LDA gives a SrRhAs(11-20) slab (P6$_3$/mmc) (8.3 Å thick layer) a theoretical energy band gap of 0.00 eV.

r2SCAN+rVV10 predicts that the neutral $\mathrm{Si_{Mn}}$ defect in YMnVSi$_2$ (I-4m2) (25-atom cell, chemical potentials of the pure elements) (remark: doubtful) has a defect formation enthalpy ΔH$_f$ of 0.72 eV.

r²SCAN predicts that La$_2$NTe (P4/nmm) has a density of states within about 0.2 eV of the Fermi energy of 0.462 states/eV per atom.

r2SCAN+rVV10 predicts that an Y$_5$RhPd$_4$(101) slab (P4/mmm) (13.5 Å thick layer) has a surface energy σ of 1.68 J/m^2.

vdW-DF3-opt1 predicts that Ga substituting for Al in BaAl (R-3m) (1 in 14) (remark: doubtful: it includes the strain energy of another functional's geometry) has a ΔE$_{sub}$ of -0.42 eV.

r2SCAN+SOC gives Au substituting for Al in Ti3AlC2 (P63/mmc) (12.5% Au) a density of states within about 0.4 eV of the Fermi energy of 0.332 states/eV per atom.

MS1 predicts that Ge substituting for Sb (site 2 of 5) in BiSb5S2Te7 (P1) (1 in 10) (remark: doubtful: it includes the strain energy of another functional's geometry) has a ΔE$_{sub}$ of 0.35 eV.

HSE06 gives Mg$_7$Zn (P-6m2) (remark: doubtful) a density of states within about 0.4 eV of the Fermi energy of 0.280 states/eV per atom.

HSE06 predicts that Ge$_3$Sb$_2$SeTe$_5$ (Cm) (remark: doubtful) has a density of states within about 0.4 eV of the Fermi energy of 0.203 states/eV per atom.

r²SCAN gives HfZr$_6$Ti$_5$Fe$_2$Se$_4$ (Cm) an average volume per atom of 17.8 A^3/atom.

HSE06 predicts that Ag2CdI4 (I-42m) has a lattice parameter a of 6.618 Å, a c lattice constant of 12.78 Å, a crystallographic density D$_x$ of 4.960 g/cm3, an average distance from each atom to its closest neighbor of 2.832 Å and a shortest nearest-neighbor distance of 2.818 Å.

HSE06 gives the $\mathrm{Cu_{Au}}$ defect in Be$_{12}$Au (I4/mmm) (site fraction 1/4) a density of states within about 0.4 eV of the Fermi energy of 0.200 states/eV per atom.